Computed values

According to r2SCAN meta-GGA, an O atom (bonded to 2 In and 2 Ga; 3.72 Å from the defect) at an O vacancy with two H 2.1 and 4.1 Å away (charge +2; as one H on metal and a hydroxyl; the missing O was bonded to 1 In and 2 Ga; the metals nearest to the vacant site are Ga at 2.4 Å, In at 2.5 Å, Ga at 2.6 Å, In at 3.2 Å and In at 3.3 Å) in amorphous In-Ga-Zn-O (In:Ga:Zn = 3:2:1) (remark: such values missed their lab check; a learned potential made the glass) has a ¹⁷O quadrupolar coupling constant C_Q of 2.64 MHz and a quadrupolar asymmetry parameter η_Q of 0.65.
According to PW6B95-D3(BJ)//ωB97X-D3(BJ), the gas-phase ligand exchange SiH3F + BH3 → SiH4 + BH2F (remark: not checked against measurements) has a heat of reaction ΔH at 298 K of -30.4 kJ/mol.
According to r2SCAN meta-GGA, substitutional Be on the Al site at the Al-core 30° Shockley partial in cubic aluminum antimonide (AlSb) (F-43m, #216) (Burgers vector 1/6⟨112⟩, line along ⟨110⟩, glide plane (111), core structure: glide set, with its core atoms paired along the line, one defect per 17.5 Å of line) (remark: this method missed its lab check in Si; includes the potential of a charged line, which depends on the cell) has a segregation energy to the dislocation with E_F at VBM + 0.14 eV, sign chosen so that positive means attraction of 0.85 eV and a segregation energy to the dislocation with E_F at VBM + 1 eV, sign chosen so that positive means attraction of -0.11 eV.
According to PBE0-D3(BJ)/SMD//B3LYP-D4, the aqueous cleavage of the Si-N bond of Si(OSi(OH)3)(OH)2-NHSiH3 (a cluster model of nitride with silica on it) by HF with H3PO4 (microsolvated by 3 additional H2O, c(preassociated etchant) = 1 mol/L, associative path) (remark: this method missed its lab check; ωB97M-V's Si-N barriers are far below those from measured etch rates) has a ΔG‡(25 °C, largest rise from reactants or any earlier minimum) of 21.0 kJ/mol and a log10(k_Eyring/s⁻¹) per bond at 25 °C with 1 mol/L pre-associated etchant of 9.1.
According to HSE06 hybrid DFT, a substitutional zirconium impurity at the silicon site paired with a substitutional sulfur impurity at the oxygen site in low quartz (silicon dioxide) (N↑ − N↓ equivalent to 1 μB at q = +3 and 0 μB at q = +2, higher-lying local minimum at q = +2) (remark: it has rearranged away from the named sites; an unsure charge correction; such values missed their lab check) has a relaxation energy in charge state +3, from the equilibrium geometry of charge state +2 of 1.88 eV and a relaxation energy in charge state +2, from the equilibrium geometry of charge state +3 of 1.47 eV.
At the r2SCAN meta-GGA level, Hf at the Mo(110)/TiN(111) coincidence interface with Ti-terminated TiN (solute replacing the most open Mo atom, one per 0.98 nm², 14:13 surface-cell coincidence, 0.8° rotation, strain on TiN 0.2% and -2.7%) (remark: not checked against measurements; an idealized interface, with no sites tried inside the TiN) shows a solute segregation energy, referenced to a substitutional site in bulk Mo (negative values favour segregation) of 0.19 eV.
At the DD-r2SCAN level, a substitutional nickel impurity at the silicon site in sinoite (disilicon dinitride oxide) (net magnetization 3 μB (q = -1), 2 μB (q = -2)) (remark: such barriers missed their lab check, and real ones can be far lower) shows an activation barrier for capture of a hole at charge -2, Marcus model of 2.36 eV.
At the HSE06 hybrid DFT level, a substitutional niobium impurity at the hafnium site paired with a substitutional indium impurity at the hafnium site in monoclinic hafnium dioxide (P2_1/c, #14) (net magnetization 1 μB (q = +1), 0 μB (q = 0)) (remark: the host also self-traps holes; from an extrapolated curve; such barriers missed their lab check, and real ones can be far lower) shows an E_b,p (classical, CC diagram, q = 0 before capture) of 0.12 eV and an activation barrier for capture of a hole at charge 0, Marcus model of 0.13 eV.
According to RPBE//r2SCAN+rVV10, the reaction NiH* + Cl* → NiHCl(g) at the added Ni atom (originally bonded to 4 Cl) on NiCl2(10-14) slab with one more NiCl2 unit (1.44 nm² surface cell) (remark: not checked against measurements; another spin state is close in energy) has an energy cost of releasing the etch product from the surface into the gas phase of 1.56 eV.
At the GGA-PBEsol level, the palladium impurity atom on the (111) facet of cubic copper (Cu) (Fm-3m, #225) (stepped (557) surface, no reconstruction, close-packed A steps, one topmost-layer Cu in the middle of the 12.4 Å wide terrace replaced by Pd every 7.6 Å along the step direction) shows a perpendicular distance d_⊥ above the bulk-terminated terrace of 0.05 Å and a closest Pd-Cu contact of 2.55 Å.
According to HSE06-D3(BJ)//r2SCAN+rVV10, the reaction Hf* + F* + Hhfac(g) → Hf(hfac)* + HF(g) at a top Hf atom (originally bonded to 6 F; already out on the surface, 6.3 Å from its lattice site) on fluorinated (-111) surface of monoclinic HfO2 with 18.3 F atoms per nm² (rebuilt surface geometry, in-plane cell area 1.31 nm²) (remark: not checked against measurements; the surface has many rebuilt forms, and lower ones may exist; the surface is metastable, as it has a lower form) has a reaction energy for uptake of the ligand of -0.32 eV.
According to LAK on r2SCAN geometries, a Ga atom (bonded to 4 O and 1 H; to 4 O without the defect; 1.87 Å from the defect) at interstitial H (charge -1; as H on metal; nearest metals Ga at 1.7 Å, Ga at 1.9 Å, Ga at 2.7 Å, Ga at 3.3 Å and Ga at 3.4 Å) in amorphous ternary oxide containing gallium and zinc in a mole ratio of 5 to 1 (remark: such values missed their lab check; a learned potential made the glass; usually not the lowest form at this charge) has a ⁷¹Ga QCC (C_Q) of 15.3 MHz.
At the PBEsol on r2SCAN+rVV10 geometries level, a shorted capacitor of wurtzite Zn0.67Mg0.33O (0001) between Ti-ended TiC(111) electrodes (8 cation planes thick, ordered alloy with zigzag chains of the rarer cation, rock-salt TiC strained to fit the film, single domain) (remark: the same calculation in r2SCAN+rVV10 missed its lab check; the electrode is strained by up to 6.1%; an interface reacted; carriers spilled into the film in r2SCAN+rVV10, so barriers and fields reflect a pinned band edge, not the interface; includes any change in the interface's bonding) shows a change in the interfacial barrier E_C − E_F on ferroelectric switching (P away from minus toward the electrode) of -0.97 eV.
At the r2SCAN+rVV10 level, the band of the wag of CH2 bonded to three Mo (one mode per cell) at the reacting site after the step Me* → CH2* + H* (earlier: Me is adsorbed alone) on Mo(110) (clean) (cell area 1.1 nm²) (remark: the product may have lower forms) shows a relative contribution of the named vibration to the band of 80 %.
According to r2SCAN ΔSCF on r2SCAN+rVV10 geometries, a surface Al atom (bonded to 4 O, and to F of the adsorbate; 1.1 Å below the adsorbate-free surface's top heavy atom) beside reacted WF6 (split into F5W (on Al and O) and F (on Al)) on clean amorphous Al2O3 surface (0.90 nm⁻² coverage) (remark: its lab check passed, but had no case like this; one small patch, and a learned potential made the glass; its calibration, in a metal, may not carry over; other products may be lower) has a BE(Al 2p3/2) relative to E_vac of the surface prior to adsorption (single-line experimental calibration) of 80.50 eV.
According to ωB97M-V/SMD//B3LYP-D4, the second intermediate in the aqueous cleavage of the Si-O bond of Si(OSiH3)3-OH (a cluster model of SiO2) by water (helped by H2PO4⁻) (3 further explicit waters, etchant at 1 mol/L, associative path; at this point: adduct) has a bond order (Wiberg) of the Si–O linkage to the departing fragment of 0.65, an IAO net charge q(Si) of the central atom of 1.86 e and an IAO atomic charge on the departing O atom of -0.84 e.
At the r2SCAN meta-GGA level, one impact of a neutral 35 eV Ar atom on adsorbate-free TiN(100) (incident along the normal, aimed at a point 0.1 Å from the highest Ti atom, on a line that passes 0.10 Å from Ti 0.2 Å below the top and 0.10 Å from N 2.2 Å below the top, slab at 0 K, at the moment of the greatest force on the projectile) (remark: not checked against measurements; one trajectory, not a mean) shows a potential energy with respect to the substrate at rest and the projectile at infinite separation of 21.49 eV.
According to r2SCAN meta-GGA, interstitial Na at the ⟨a+c⟩ mixed TD in hexagonal aluminum nitride (AlN) (P6_3mc, #186) (1/3⟨11-23⟩ dislocation on (1-100), line parallel to [0001], energetically preferred core among those found, defect–defect distance along the line 10.0 Å) has a Na nearest-neighbour distance at the dislocation core (q = +1) of 2.17 Å, a net atomic charge of Na at the dislocation core from Löwdin population analysis, charge state +1 of 0.81 e, a distance from the dislocation core center to the most stable site, q = +1 of 3.1 Å and an excess Voronoi volume of its most stable site in the clean dislocation core, for charge state +1 of 7.0 %.
At the LDA on r2SCAN+rVV10 geometries level, (001)-oriented polar orthorhombic Hf0.5Zr0.5O2 (space group Pca2_1) between short-circuited titanium-terminated TiN(111) electrodes (8 cation planes thick, ordered alloy, rock-salt TiN strained to fit the film, single domain, polarization counted from cubic fluorite, with Ge in place of all the outermost cations at its top interface, polarized away from the top interface) (remark: not checked against measurements; an interface reacted; the film became distorted at an interface; the reference film became distorted at an interface) shows a Δ(E_CBM − E_F) at the top interface relative to the stoichiometric termination of 1.36 eV.
At the PBEsol on HSE06 geometries level, an oxygen self-interstitial paired with a substitutional titanium impurity at the zirconium site in monoclinic zirconium oxide (P2_1/c, #14) (charge -1, spin 1/2, about C1 symmetry, nucleus: Zr with 7 O at 2.06 to 2.28 Å, 3.2 Å from the atom with the most spin) (remark: this charge is never the stable one; the isotropic part lacks core polarization) shows an anisotropic component (A∥ − A_iso)/2 of the ⁹¹Zr hyperfine tensor of 0.21 MHz.
According to HSE06 on r2SCAN+rVV10 geometries, rock-salt AlN co-doped with 16.7 at.% B and 16.7 at.% Lu (cation basis) (fully relaxed Al32B8Lu8N48 supercell, one special quasi-random structure) (remark: not checked against measurements) has a ΔE_v relative to wurtzite (anion alignment) of -0.05 eV and a lowest unoccupied level relative to that of the wurtzite phase, aligned at the anions of -0.34 eV.
According to HSE06 on r2SCAN+rVV10 geometries, m-phase Hf0.5Zr0.5O2 (P21/c) containing scandium at 3.12% and phosphorus at 3.12% of all cations (fully relaxed Hf15Zr15ScPO64 supercell, one special quasi-random structure) (remark: not checked against measurements) has a relative energy with respect to the ferroelectric Pca2_1 phase of -58.7 meV per formula unit.
At the HSE06-D3(BJ)//r2SCAN+rVV10 level, the ligand transfer F* + AlCl(CH3)2 → Cl* + AlF(CH3)2, which hands Cl to a top Al atom (originally bonded to 5 F) on α-AlF3(01-12) at the pentacoordinated surface site (1.92 nm² surface cell) (remark: r2SCAN+rVV10 missed its lab check on barriers; a lower path may exist; no saddle was found; the ligand ends on another atom) shows a forward activation barrier starting from the adsorbed reactant of 2.25 eV.
At the PBE0-D3(BJ)/SMD//B3LYP-D4 level, Sc-N bond breaking by HF(aq) plus H3O⁺(aq) in ScN modeled as a ScCl2(H2O)-NHSc(OH)2(H2O) cluster (3 additional explicit water molecules, 1 M preassociated etchant, incoming ligand binds to the metal first) (remark: this method missed its lab check; includes the metal's uptake of water; the metal may hold too few waters; forms with a further bridge, which can be much lower, were left out) shows a ΔG of the reactant complex vs. separated reactants (25 °C) of -144.3 kJ/mol, a free energy of the Sc–F bond-forming transition state TS1 relative to the isolated reactants at 25 °C of -107.5 kJ/mol, a relative Gibbs energy ΔG of the intermediate (bond uncleaved, incoming non-water group bound to the metal, 25 °C, separated reactants as zero) of -171.7 kJ/mol and a G(product complex) − G(separated reactants) at 25 °C of -239.4 kJ/mol.
At the r2SCAN+rVV10 level, antipolar orthorhombic Hf0.5Zr0.5O2 (Pbca) with 3.12% of the cations replaced by Y and 1.56% of the anions by F (fully relaxed Zr16Hf15YO63F supercell, one special quasi-random structure) shows an effective coordination of O atoms of 3.4, a mean bond length at O sites of 2.142 Å, an effective coordination of F atoms of 3.0 and a mean bond length at F sites of 2.217 Å.
According to RPBE//r2SCAN+rVV10, the pristine monoclinic WO3(001) slab after adding 0.9 HCl per nm² as adsorbate (1.08 nm² surface cell) has a shift of the vacuum level from the unmodified surface, relative to the potential deep in the slab of 0.19 eV.
According to r2SCAN on HSE06 geometries, Hg on Sn's site in rutile SnO2 (P42/mnm) (charge +1, spin 1/2, about C2h symmetry) has a total spin population on the Hg atoms of 0.17 electrons, a total spin population on the O atoms of 0.84 electrons and a total spin population on the Sn atoms of -0.01 electrons.
According to r2SCAN meta-GGA, interstitial B in Hf (P63/mmc) (under 1 bar each of B2H6 and H2, if no compound forms) (remark: this method missed its lab check on heats of solution; beyond the dilute limit, so only a formal value) has a log₁₀ solubility of B (B/host atomic ratio) at 100 °C of 15.0, a log₁₀ solubility of B (B/host atomic ratio) at 400 °C of 10.6 and a log₁₀ solubility of B (B/host atomic ratio) at 800 °C of 8.7.
According to optB88-vdW//rev-vdW-DF2, adsorbed layer of B atoms on Rh(100) (surface cell area 1.16 nm²) (remark: the surface itself rearranges; may be far too high, as forms that rebuild the surface were set aside) has an E_f per adsorbate at 23.2 nm⁻² (average, referenced to BH3(g) and H2(g)) of -1.35 eV.
At the DLPNO-CCSD(T)/CBS//B3LYP-D4 plus ωB97M-V/SMD solvation level, the aqueous cleavage of the Si-O bond of Si(OH)F2-OSiH3 (a cluster model of SiO2) by water (no further explicit waters, etchant at 1 mol/L, an alternative to the lowest path found, associative path) (remark: this method missed its lab check; the vibrations don't confirm a saddle) shows a ΔG‡(25 °C, largest rise from reactants or any earlier minimum) of 132.2 kJ/mol.
According to r2SCAN+rVV10, the reaction O-AlEt2* + H2O → O-AlEt(OH)* + C2H6 (co-reactant's ligand exchange; following O-H* + AlEt3 → O-AlEt2* + C2H6; the grafted Al is bonded to one O and one OH of the surface) on hydroxylated hexagonal La2O3(0001), with 10.0 OH per nm² (1.20 nm² cell) has a bond distance of the new Al-O bond in the product state of 1.75 Å and a bond distance of the new H-O bond in the product state of 0.97 Å.
At the r2SCAN meta-GGA level, the V_N–O complex in orthorhombic molybdenum mononitride (MoN) (Pnma, #62) (O with 6 Mo and 3 N neighbors) shows a q_Bader(O) of -1.27 e and a QTAIM atomic basin volume of O of 9.4 Å^3.